crystal	space group	method	result
AuCr$_2$S$_4$	Fd$\bar{3}$m, #227	r²SCAN	interband ε2 (0.5 eV) 27; interband ε2 (0.75 eV) 7.3; interband ε2 (1 eV) 3.7; interband ε2 (1.25 eV) 3.3; interband ε2 (1.5 eV) 3.6; interband ε2 (2 eV) 7.2
Cu$_3$CoSe$_4$	P$\bar{4}$3m, #215	r²SCAN	net moment 0.0 μB per atom
RaEuFe$_2$O$_5$	I4/mmm, #139	r2SCAN+U	net moment 0.1 μB per atom
TiNbMoPd	P4mm, #99	r²SCAN	states at the Fermi level per eV per atom of its element (Ti 3d) 0.94; states at the Fermi level per eV per atom of its element (Nb 4d) 1.00; states at the Fermi level per eV per atom of its element (Mo 4d) 0.33; states at the Fermi level per eV per atom of its element (Pd 4d) 0.31